Simulation summary

Crystal	Space group	Case	Method	Remark	Result
Zr8NbMoGa6	I-42m	-	PBEsol	-	density of electronic states g(E) within roughly 0.4 eV on either side of the Fermi level 0.930 states/eV per atom; Hill-averaged shear modulus G<sub>H</sub> 53.58 GPa; modulus of elasticity (Hill average) 141.7 GPa; max. Γ phonon freq. (computed cell) 242.3 cm-1; formation energy referenced to the I4/mcm phases of Zr<sub>4</sub>NbGa<sub>3</sub> and Zr<sub>4</sub>MoGa<sub>3</sub> -2.977 meV atom⁻¹; Poisson's ratio from the Hill-averaged bulk and shear moduli 0.322
monoclinic Ag-Cu-Al compound Ag<sub>2</sub>Cu<sub>3</sub>Al<sub>2</sub>(001) surface	C2/m, no. 12	13.8 Å film	vdW-DF2	-	work function Φ 4.61 eV
monoclinic tungsten titanium vanadium carbide WTi<sub>2</sub>VC<sub>4</sub>	C2/m, no. 12	-	PET-OMAD-S (machine-learned potential)	without LO-TO splitting	highest optical phonon frequency at Γ 738 cm-1
cubic Sr-Ag-Au-Bi compound Sr<sub>4</sub>Ag<sub>3</sub>AuBi<sub>4</sub>	P-43m, no. 215	-	HSE06	-	V/N 30.6 Å³/atom
triclinic La-Au-Zn compound La<sub>3</sub>Au<sub>3</sub>Zn<sub>8</sub>	P-1, no. 2	neutral zinc-on-lanthanum antisite defect (17-fold site), 28-atom cell	HSE06	-	density of electronic states g(E) within roughly 0.4 eV on either side of the Fermi level 0.392 states/eV per atom
orthorhombic barium scandium gold telluride BaScAuTe<sub>3</sub>	Cmcm, no. 63	arsenic substitutional on tellurium (3-fold site), 1 in 18	HSE06	doubtful: the run may have ended in a false, metastable or unconverged electronic or spin state	computed widest gap in the density of states around E<sub>F</sub> 0.829 eV; computed highest occupied to lowest unoccupied eigenvalue gap 0.000 eV
PdAg2GaF6	P-1	(110) surface, 9.7 Å film	HSE12s	-	computed energy gap 0.00 eV
CaInAs	P4/nmm	(110) surface, 11.7 Å film	LDA	-	density of electronic states g(E) within roughly 0.2 eV on either side of the Fermi level 0.272 states/eV per atom
monoclinic ordered In<sub>0.6</sub>Ga<sub>0.4</sub>P	C2, no. 5	arsenic substitutional on phosphorus (site 1 of 3), 1 in 15	DD-RSH-CAM	-	computed widest gap in the density of states around E<sub>F</sub> 1.723 eV; computed highest occupied to lowest unoccupied eigenvalue gap 1.723 eV
monoclinic Y-Cu-Al compound Y<sub>2</sub>Cu<sub>3</sub>Al<sub>2</sub>	C2/m, no. 12	-	PBEsol	-	shear sound speed (polycrystalline) 2.625 km s⁻¹; Debye temperature (elastic) 335.2 K
Zn7S6Te	P1	P substituting for S (site 5 of 6), 1 in 12	HSE06	doubtful	computed widest gap in the density of states around E<sub>F</sub> 2.141 eV
orthorhombic barium hafnium sulfide BaHfS<sub>3</sub>	Cmcm, no. 63	neutral barium vacancy, 30-atom cell, from the pure elements	MACE-MPA-0 (machine-learned potential)	-	defect formation enthalpy ΔH<sub>f</sub> 5.26 eV
PtAu3	R-3m	(11-20) surface, 8.5 Å film	r2SCAN	-	computed energy gap 0.00 eV
orthorhombic calcium arsenide CaAs<sub>2</sub>(001) surface	Pnma, no. 62	15.5 Å film	SevenNet-0 (machine-learned potential)	-	specific surface energy 0.51 J/m²
SrCaZnPAs	Cmc21	Cd substituting for Zn, 1 in 6	r2SCAN	-	ΔE<sub>sub</sub> 0.25 eV
ZrNbSe4	-	sheet	vdW-DF3-opt2	-	work function Φ 5.25 eV